DFT-r2SCAN gives the (11-20) surface plane of rhombohedral Sn2In2AuSb [R-3m] (10.7-Å-thick slab) (remark: doubtful) a mean density of states in a window of roughly ±0.2 eV centred on E_F of 0.492 states/eV per atom.
vdW-DF3-opt1 gives the (110) surface plane of orthorhombic CuPdSr2As4 [Amm2] (7.9-Å-thick slab) a mean density of states in a window of roughly ±0.2 eV centred on E_F of 0.461 states/eV per atom.
DFT-r2SCAN predicts that the (110) surface plane of tetragonal Pt2Co3Fe5 [P4/mmm] (7.7-Å-thick slab) has a mean density of states in a window of roughly ±0.2 eV centred on E_F of 0.537 states/eV per atom and a largest local magnetic moment (spin contribution) of 3.428 Bohr magnetons.
SOGGA gives La4Ga2Al [R-3m] a mean density of states in a window of roughly ±0.2 eV centred on E_F of 1.067 states/eV per atom.
DFT-PBEsol predicts that the (110) surface plane of cubic GaCoRuZr [F-43m] (6.5-Å-thick slab) (remark: doubtful) has a mean density of states in a window of roughly ±0.2 eV centred on E_F of 0.824 states/eV per atom.
rev-vdW-DF2 predicts that the (010) surface plane of monoclinic BiPd4Pt [C2/m] (8.5-Å-thick slab) has a mean density of states in a window of roughly ±0.2 eV centred on E_F of 1.016 states/eV per atom.
DFT-HSE06 predicts that the (11-20) surface of Zr2InN [R-3m] (6.5 Å film) has a mean density of states in a window of roughly ±0.2 eV centred on E_F of 0.433 states/eV per atom.
DFT-r2SCAN gives the (001) surface of YPdGa [Pnma] (3.8 Å film) a mean density of states in a window of roughly ±0.2 eV centred on E_F of 0.727 states/eV per atom.
DFT-HSE06 gives the (101) surface of TaNb4Mn5 [P4/mmm] (11.9 Å film) a mean density of states in a window of roughly ±0.2 eV centred on E_F of 0.350 states/eV per atom.
DFT-HSE06 predicts that the (10-10) surface plane of trigonal In6PtSr2 [P-3m1] (11.2-Å-thick slab) (remark: doubtful) has a mean density of states in a window of roughly ±0.2 eV centred on E_F of 0.346 states/eV per atom.
DFT-HSE06 gives the (10-10) surface plane of trigonal CuPt2SrSi2 [P-3m1] (10.8-Å-thick slab) (remark: doubtful) a mean density of states in a window of roughly ±0.2 eV centred on E_F of 0.281 states/eV per atom.
HSE12s predicts that the (11-20) surface plane of trigonal CoFe5 [P-3m1] (4.0-Å-thick slab) has a mean density of states in a window of roughly ±0.2 eV centred on E_F of 0.254 states/eV per atom, a spin polarization near E_F of 2.20 % and a largest local magnetic moment (spin contribution) of 3.289 Bohr magnetons.
DFT-PBEsol predicts that the (110) surface of ScAuAgGa [F-43m] (6.9 Å film) (remark: doubtful: the cells may differ in a second way, such as a distortion that only some of them made, so their differences needn't come from the stated change) has a mean density of states in a window of roughly ±0.2 eV centred on E_F of 0.590 states/eV per atom.
HISS predicts that the (10-10) surface plane of hexagonal Sn2IrLa6 [P-62m] (7.3-Å-thick slab) has a mean density of states in a window of roughly ±0.2 eV centred on E_F of 0.849 states/eV per atom.
HISS gives the (10-10) surface plane of rhombohedral SnNiCuAg [R-3m] (6.3-Å-thick slab) a mean density of states in a window of roughly ±0.2 eV centred on E_F of 0.351 states/eV per atom.
DFT-HSE06 predicts that the (10-10) surface plane of trigonal Sn6PdPt2 [P-3m1] (3.9-Å-thick slab) has a mean density of states in a window of roughly ±0.2 eV centred on E_F of 0.329 states/eV per atom.
DFT-r2SCAN predicts that SrAg2InGa [Imm2] has a mean density of states in a window of roughly ±0.2 eV centred on E_F of 0.424 states/eV per atom.
HISS gives tetragonal PdCoTiZr [P4mm] a mean density of states in a window of roughly ±0.2 eV centred on E_F of 0.572 states/eV per atom and a Fermi velocity averaged over the Fermi surface of 3.350 10⁵ m/s.
DFT-HSE06 predicts that tetragonal platinum silicide [I4/mcm] has a mean density of states in a window of roughly ±0.2 eV centred on E_F of 0.138 states/eV per atom.
DFT-r2SCAN gives the (110) surface of Y2NiIn [P4/mmm] (4.8 Å film) a mean density of states in a window of roughly ±0.2 eV centred on E_F of 0.782 states/eV per atom.
DFT-r2SCAN gives a thin (11-20)-oriented layer of PdRh (about 10 Å thick, with gold in place of the outermost palladium) a mean density of states in a window of roughly ±0.2 eV centred on E_F of 1.528 states/eV per atom.
HSE12s predicts that a (001) film of Fe2Pd8Au (about 12 Å thick (on the ordered crystal's own axes), with Cu for the outermost Pd) has a mean density of states in a window of roughly ±0.2 eV centred on E_F of 0.269 states/eV per atom, a spin polarization near E_F of -25.30 % and a largest local magnetic moment (spin contribution) of 4.002 Bohr magnetons.
DFT-r2SCAN predicts that the (11-20) surface of AuInBi [P63mc] (9.0 Å film) has a mean density of states in a window of roughly ±0.2 eV centred on E_F of 0.315 states/eV per atom.
DFT-PBEsol gives orthorhombic NiPt3La3 [Imm2] a mean density of states in a window of roughly ±0.2 eV centred on E_F of 0.729 states/eV per atom, a Hill shear modulus of 21.88 GPa, an E_VRH of 61.07 GPa, a Voigt-Reuss-Hill Poisson ratio ν_VRH of 0.396, a longitudinal wave velocity of the polycrystalline aggregate of 3.381 km/s and a S-wave velocity of the polycrystalline material of 1.405 km/s.
DFT-PBEsol gives the (11-20) surface plane of rhombohedral Ni4Pd2Pt [R3m] (5.3-Å-thick slab) a mean density of states in a window of roughly ±0.2 eV centred on E_F of 1.791 states/eV per atom, a spin polarization near E_F of -77.84 % and a largest local magnetic moment (spin contribution) of 0.946 Bohr magnetons.
vdW-DF2 gives a thin (100)-oriented layer of Sc5SbSe5 (around 12 Å in thickness, indices relative to the ordered structure's axes, outermost Sc exchanged for In) a mean density of states in a window of roughly ±0.2 eV centred on E_F of 0.191 states/eV per atom.
DFT-PBEsol gives the (110) surface of Co4AgAl5 [P4/mmm] (8.0 Å film) a mean density of states in a window of roughly ±0.2 eV centred on E_F of 0.620 states/eV per atom.
r²SCAN+SOC gives the (001) surface plane of orthorhombic MnCr5Ta6 [Immm] (6.5-Å-thick slab) a mean density of states in a window of roughly ±0.2 eV centred on E_F of 0.816 states/eV per atom, a largest local magnetic moment (spin contribution) of 2.633 Bohr magnetons and a largest absolute orbital contribution to an atom's magnetic moment of 0.058 Bohr magnetons.
DFT-PBEsol predicts that the (010) surface plane of monoclinic Mn2ScYCSi2 [Cm] (5.5-Å-thick slab) has a mean density of states in a window of roughly ±0.2 eV centred on E_F of 0.699 states/eV per atom, a spin polarization near E_F of 4.42 % and a largest local magnetic moment (spin contribution) of 1.951 Bohr magnetons.
HSE12 gives VRu3Ge2 [P4/mmm] a mean density of states in a window of roughly ±0.2 eV centred on E_F of 0.093 states/eV per atom, a spin polarization near E_F of 16.02 % and a largest local magnetic moment (spin contribution) of 1.204 Bohr magnetons.
r²SCAN+D4 gives orthorhombic In3B2PAs4 [Imm2] a mean density of states in a window of roughly ±0.2 eV centred on E_F of 0.029 states/eV per atom.
DFT-r2SCAN gives the (0001) surface of Ti2W3 [R-3m] (13.7 Å film) a mean density of states in a window of roughly ±0.2 eV centred on E_F of 1.154 states/eV per atom.